Calculated properties

r²SCAN run on Sc₃HfZr₂Ni₆ in C2/m, (001) plane strained biaxially by +2%, remaining dimensions unchanged finished: mean NN distance = 2.680 Å, d_min(Hf–first shell) = 2.691 Å, distance from Hf to its farthest first-shell neighbor = 2.808 Å
r²SCAN run on ordered Sc₀.₅Al₀.₅N in R3m, (0001) plane strained biaxially by +3%, remaining dimensions unchanged finished: mean NN distance = 1.979 Å, d_min(N–first shell) = 1.904 Å, distance from N to its farthest first-shell neighbor = 2.162 Å
PBEsol run on CsHF in C2/m, uniaxial ε_[100] = +1.5%, ε_⊥ = 0 finished: mean NN distance = 1.983 Å, d_min(H–first shell) = 0.773 Å, distance from H to its farthest first-shell neighbor = 0.773 Å
r²SCAN run on nickel monosilicide in Pmmn, sheared by +3% between the [010] and [100] axes finished: mean NN distance = 2.329 Å, d_min(Si–first shell) = 2.329 Å, distance from Si to its farthest first-shell neighbor = 2.673 Å
r²SCAN+D3(BJ) run on ordered GaTe₀.₇₅Se₀.₂₅ in Pm, sheared by +4.5% between the [100] and [010] axes finished: mean NN distance = 2.511 Å, d_min(Ga–first shell) = 2.425 Å, distance from Ga to its farthest first-shell neighbor = 2.683 Å
r²SCAN run on Cu5InTe in P4/mmm, on the lattice of Ni5InTe finished: mean NN distance = 2.555 Å, average distance from the Cu site to its first coordination shell = 2.596 Å
PBEsol run on AlInTeS₅ in P1, at the lattice parameters of InGaTeS₅ finished: mean NN distance = 2.299 Å, mean bond length between the Al site and its 4 nearest neighbours = 2.270 Å
PBEsol run on Zr₂W in C2/m, at the lattice parameters of Ti₂W finished: mean NN distance = 2.675 Å, average distance from the Zr site to its first coordination shell = 2.937 Å
r²SCAN run on SnGeSi6 in P-42m, +2.4% biaxial strain in the (001) plane, other dimensions held finished: mean NN distance = 2.446 Å, d_min(Ge–first shell) = 2.458 Å, distance from Ge to its farthest first-shell neighbor = 2.458 Å
r²SCAN run on Pt₂AuCu in P4/mmm, at the lattice parameters of Ni₂AuCu finished: mean NN distance = 2.604 Å, mean bond length between the Pt site and its 12 nearest neighbours = 2.605 Å
r²SCAN run on Zr₃GeO₈ in I-42m, sheared by +2.25% between the [001] and [110] axes finished: mean NN distance = 1.941 Å, d_min(O–first shell) = 1.774 Å, distance from O to its farthest first-shell neighbor = 2.194 Å
r²SCAN run on SrCu₂GeSi in I4mm, at the lattice parameters of SrAg₂GeSi finished: mean NN distance = 2.706 Å, mean bond length between the Cu site and its 4 nearest neighbours = 2.553 Å
r²SCAN run on Ba2ScAuO4 in P4/mmm, on the lattice of Ba2ScAgO4 finished: mean NN distance = 2.222 Å, mean bond length between the Au site and its 2 nearest neighbours = 2.005 Å
r²SCAN run on Ag₁₀PtAu in Fmmm, (100) plane strained biaxially by +3%, remaining dimensions unchanged finished: mean NN distance = 2.864 Å, d_min(Au–first shell) = 2.864 Å, distance from Au to its farthest first-shell neighbor = 2.983 Å
r²SCAN run on ZrNiCuZn in F-43m, at the lattice parameters of TiNiCuZn finished: mean NN distance = 2.544 Å, mean bond length between the Zr site and its 8 nearest neighbours = 2.544 Å
r²SCAN run on AlB₃N₄ in P-43m, uniaxial ε_[111] = +3%, ε_⊥ = 0 finished: mean NN distance = 1.642 Å, d_min(N–first shell) = 1.620 Å, distance from N to its farthest first-shell neighbor = 1.804 Å
r²SCAN run on InGa₂AlP₄ in R3m, at the lattice parameters of InGa₂AlAs₄ finished: mean NN distance = 2.467 Å, mean bond length between the P site and its 4 nearest neighbours = 2.506 Å
r²SCAN run on Ag₂B₂SeTe₃ in C2, (001) plane strained biaxially by +3%, remaining dimensions unchanged finished: mean NN distance = 2.365 Å, d_min(B–first shell) = 2.114 Å, distance from B to its farthest first-shell neighbor = 2.356 Å
r²SCAN run on 2H-zinc monosulfide, sheared by +2.25% between the [0001] and [1-100] axes finished: mean NN distance = 2.331 Å, d_min(S–first shell) = 2.330 Å, distance from S to its farthest first-shell neighbor = 2.338 Å
r²SCAN run on magnesium monosulfide in P6₃/mmc, at the lattice parameters of MgSe finished: mean NN distance = 2.739 Å, mean bond length between the S site and its 6 nearest neighbours = 2.739 Å
r²SCAN run on LuNi₄Au in F-43m, at the lattice parameters of HfNi₄Au finished: mean NN distance = 2.515 Å, mean bond length between the Lu site and its 16 nearest neighbours = 2.830 Å
r²SCAN run on TaTiNbAu in P4mm, at the lattice parameters of HfTiNbAu finished: mean NN distance = 2.841 Å, mean bond length between the Ta site and its 14 nearest neighbours = 3.070 Å
r²SCAN run on Mg₃SnSe₄ in P4/mmm, at the lattice parameters of Mg₃SnS₄ finished: mean NN distance = 2.618 Å, mean bond length between the Se site and its 6 nearest neighbours = 2.700 Å
r²SCAN run on zinc hexafluorostannate in R-3, (0001) plane strained biaxially by +3%, remaining dimensions unchanged finished: mean NN distance = 1.983 Å, d_min(Zn–first shell) = 2.025 Å, distance from Zn to its farthest first-shell neighbor = 2.025 Å
r²SCAN run on AgBPbO₄ in I-4, at the lattice parameters of AgBGeO₄ finished: mean NN distance = 1.628 Å, mean bond length between the Pb site and its 4 nearest neighbours = 2.023 Å
r²SCAN+D3(BJ) run on tellurobismuthite (dibismuth tritelluride), uniaxial ε_[1-100] = -3.6%, ε_⊥ = 0 finished: mean NN distance = 3.059 Å, d_min(Bi–first shell) = 3.021 Å, distance from Bi to its farthest first-shell neighbor = 3.237 Å
r²SCAN run on PdCu in C2/m, at the lattice parameters of PdAu finished: mean NN distance = 2.762 Å, mean bond length between the Cu site and its 12 nearest neighbours = 2.834 Å
r²SCAN run on wurtzite zinc monoselenide in P6₃mc, (11-20) plane strained biaxially by +2%, remaining dimensions unchanged finished: mean NN distance = 2.480 Å, d_min(Se–first shell) = 2.480 Å, distance from Se to its farthest first-shell neighbor = 2.497 Å
r²SCAN+D3(BJ) run on W2MoS6 in Cm, +2.4% biaxial strain in the (001) plane, other dimensions held finished: mean NN distance = 2.402 Å, d_min(S–first shell) = 2.393 Å, distance from S to its farthest first-shell neighbor = 2.421 Å
r²SCAN run on BaSrZrS₄ in P2₁/m, at the lattice parameters of BaSrTiS₄ finished: mean NN distance = 2.566 Å, mean bond length between the Zr site and its 4 nearest neighbours = 2.375 Å
r²SCAN run on PbGe₂Si₂ in R3m, at the lattice parameters of SnGe₂Si₂ finished: mean NN distance = 2.428 Å, mean bond length between the Pb site and its 4 nearest neighbours = 2.587 Å
r²SCAN run on Ba₂Sr₂Ag in P4/mmm, at the lattice parameters of Ba₂Sr₂Cu finished: mean NN distance = 3.409 Å, mean bond length between the Ag site and its 6 nearest neighbours = 3.158 Å